Calculations on an O atom (bonded to 3 In at 2.05 to 2.12 Å) in amorphous oxide of In and Ga in the atomic ratio 1:1 (defect-free, quenched sample 5) with DFT-r2SCAN (remark: such values missed their lab check; a learned potential made the glass) yield a ¹⁷O quadrupolar coupling constant C_Q of 4.55 MHz and an EFG asymmetry parameter η of 0.75.